compound & symmetry & method & result \\
\hline
SnAs2S & Pm & r2SCAN+rVV10 & theoretical density 4.67 g/cc; energy of cohesion 3.37 eV per atom \\
Tl2LaTe3 & P-3m1 & r2SCAN+rVV10 & theoretical density 7.20 g/cc; energy above the lowest-energy combination of other phases 92 meV per atom; energy of cohesion 3.65 eV per atom; electronic density of states at the Fermi level N(EF) 0.46 per eV per atom \\
Ca4MgSi2N6 & C2/m & r2SCAN & theoretical density 3.07 g/cc; energy of cohesion 5.03 eV per atom \\
Ra2PdZrO6 & R-3m & r2SCAN & theoretical density 8.12 g/cc; energy above the lowest-energy combination of other phases 65 meV per atom; energy of cohesion 5.47 eV per atom \\
Ni2BeGa & Fm-3m & r2SCAN & theoretical density 7.78 g/cc; energy above the lowest-energy combination of other phases 59 meV per atom; energy of cohesion 4.36 eV per atom; electronic density of states at the Fermi level N(EF) 0.51 per eV per atom \\
ThIrC2 & Amm2 & r2SCAN & theoretical density 12.62 g/cc; energy above the lowest-energy combination of other phases 196 meV per atom; energy of cohesion 7.42 eV per atom; electronic density of states at the Fermi level N(EF) 0.43 per eV per atom \\
MgZnSi2O6 & C2/c & r2SCAN & theoretical density 3.69 g/cc; energy above the lowest-energy combination of other phases 5 meV per atom; energy of cohesion 5.73 eV per atom \\
CsCdAs & P213 & PBE & theoretical density 5.00 g/cc; energy above the lowest-energy combination of other phases 44 meV per atom; energy of cohesion 1.85 eV per atom \\